Computed values

| Compound | Method | Interfacial separation [angstrom] |
|---|---|---|
| Rh(001) on a TiO2-terminated SrTiO₃(001) (cubic perovskite structure) substrate | r2SCAN+rVV10 | 2.14 |